Simulation summary

At the r²SCAN level, NaPuO(PO4) (C2/c) shows a density of states effective mass for electrons of 9.0 m_0, a 300 K effective density of conduction-band states N_C of 6.7e+20 cm^-3, a splitting between the lowest CB and the next like-spin CB of 0.19 eV, a spin splitting between the conduction band edges of 1.36 eV, a m_h* of 6.0 m_0 and a m_h* (DOS) of 10 m_0.
According to r2SCAN+rVV10, C4H10Co2Cs2O12P4 (P21/c, monoclinic) has a density of states effective mass for electrons of 24 m_0, a 300 K effective density of conduction-band states N_C of 3e+21 cm^-3, a splitting between the lowest CB and the next like-spin CB of 0.00 eV, a m_h* (DOS) of 20 m_0, a hole effective density of states (Nv) at 300 K of 2.3e+21 cm^-3 and an energy offset ΔE to the next same-spin valence band of 0.00 eV.
At the r2SCAN+U level, Sr3Ce(CO3)3(PO4) (R3m, rhombohedral) shows a density of states effective mass for electrons of 24 m_0, a 300 K effective density of conduction-band states N_C of 2.9e+21 cm^-3, a splitting between the lowest CB and the next like-spin CB of 0.03 eV, a spin splitting between the conduction band edges of 0.89 eV, a m_h* (DOS) of 26 m_0 and a hole effective density of states (Nv) at 300 K of 3.4e+21 cm^-3.
According to r²SCAN, Na2IrF6 (P42/mnm, tetragonal) has a density of states effective mass for electrons of 13 m_0, a 300 K effective density of conduction-band states N_C of 1.1e+21 cm^-3, a splitting between the lowest CB and the next like-spin CB of 0.00 eV, a spin splitting between the conduction band edges of 2.68 eV, a m_h* of 13 m_0 and a m_h* (DOS) of 9.7 m_0.
At the r2SCAN+rVV10 level, NaIn2NpCl6 (C2/m, monoclinic) shows a density of states effective mass for electrons of 1.6 m_0, a 300 K effective density of conduction-band states N_C of 5.1e+19 cm^-3, a splitting between the lowest CB and the next like-spin CB of 0.06 eV, a spin splitting between the conduction band edges of 0.03 eV, a m_h* of 35 m_0 and a m_h* (DOS) of 13 m_0.
At the r2SCAN+U level, GdCrO4 (I4122, tetragonal) shows a density of states effective mass for electrons of 5.9 m_0, a 300 K effective density of conduction-band states N_C of 3.6e+20 cm^-3, a splitting between the lowest CB and the next like-spin CB of 0.20 eV, a spin splitting between the conduction band edges of 0.67 eV, a m_h* of 5.5 m_0 and a m_h* (DOS) of 8.5 m_0.
At the r²SCAN level, Ga5P3Te2S (Pmm2, orthorhombic) shows a density of states effective mass for electrons of 0.21 m_0, a 300 K effective density of conduction-band states N_C of 2.5e+18 cm^-3, a gap to the next-higher conduction band of 0.93 eV, a m_h* of 0.52 m_0, a m_h* (DOS) of 1.2 m_0 and a hole effective density of states (Nv) at 300 K of 3.3e+19 cm^-3.
At the r2SCAN+U level, CaMg14NiO16 (P4/mmm, tetragonal) shows a density of states effective mass for electrons of 17 m_0, a 300 K effective density of conduction-band states N_C of 1.8e+21 cm^-3, a splitting between the lowest CB and the next like-spin CB of 0.10 eV, a m_h* of 9.5 m_0, a m_h* (DOS) of 6.3 m_0 and a hole effective density of states (Nv) at 300 K of 4e+20 cm^-3.
At the r²SCAN level, SmZnAsO (P4/nmm) shows a density of states effective mass for electrons of 0.33 m_0, a 300 K effective density of conduction-band states N_C of 4.8e+18 cm^-3, a gap to the next-higher conduction band of 0.16 eV, a m_h* of 0.42 m_0, a m_h* (DOS) of 2.2 m_0 and a hole effective density of states (Nv) at 300 K of 8.1e+19 cm^-3.
According to r2SCAN+rVV10, Cs2Ce2ZrSe6 (C2/m, monoclinic) has a density of states effective mass for electrons of 1.1 m_0, a 300 K effective density of conduction-band states N_C of 3e+19 cm^-3, a splitting between the lowest CB and the next like-spin CB of 0.18 eV, a m_h* (DOS) of 32 m_0, a hole effective density of states (Nv) at 300 K of 4.5e+21 cm^-3 and an energy offset ΔE to the next same-spin valence band of 1.47 eV.
According to r2SCAN+rVV10, Ba4PCl5 (Immm, orthorhombic) has a density of states effective mass for electrons of 1.2 m_0, a 300 K effective density of conduction-band states N_C of 3.2e+19 cm^-3, a gap to the next-higher conduction band of 0.79 eV, a m_h* of 4.4 m_0, a m_h* (DOS) of 6.8 m_0 and a hole effective density of states (Nv) at 300 K of 4.5e+20 cm^-3.
At the r2SCAN+rVV10 level, C7H8N2O2 (Cc, monoclinic) shows a density of states effective mass for electrons of 11 m_0, a 300 K effective density of conduction-band states N_C of 8.5e+20 cm^-3, a gap to the next-higher conduction band of 0.00 eV, a m_h* of 2.9 m_0, a m_h* (DOS) of 9.4 m_0 and a hole effective density of states (Nv) at 300 K of 7.2e+20 cm^-3.
According to r²SCAN, SrPdF6 (R-3, rhombohedral) has a density of states effective mass for electrons of 11 m_0, a 300 K effective density of conduction-band states N_C of 9.5e+20 cm^-3, a gap to the next-higher conduction band of 0.00 eV, a m_h* of 6.5 m_0, a m_h* (DOS) of 15 m_0 and a hole effective density of states (Nv) at 300 K of 1.5e+21 cm^-3.
According to r²SCAN, Ag2SiS3 (C2/c) has a density of states effective mass for electrons of 0.24 m_0, a 300 K effective density of conduction-band states N_C of 2.9e+18 cm^-3, a gap to the next-higher conduction band of 0.76 eV, a m_h* of 1.3 m_0, a m_h* (DOS) of 2.2 m_0 and a hole effective density of states (Nv) at 300 K of 8e+19 cm^-3.
According to r²SCAN, RbYSiO4 (P21/m) has a density of states effective mass for electrons of 0.52 m_0, a 300 K effective density of conduction-band states N_C of 9.4e+18 cm^-3, a gap to the next-higher conduction band of 0.91 eV, a m_h* of 3.9 m_0, a m_h* (DOS) of 6.1 m_0 and a hole effective density of states (Nv) at 300 K of 3.8e+20 cm^-3.
According to r2SCAN+rVV10, C4H18Cl3GdN6O8 (C2/c, monoclinic) has a density of states effective mass for electrons of 15 m_0, a 300 K effective density of conduction-band states N_C of 1.4e+21 cm^-3, a splitting between the lowest CB and the next like-spin CB of 0.00 eV, a spin splitting between the conduction band edges of 0.42 eV, a m_h* of 18 m_0 and a m_h* (DOS) of 14 m_0.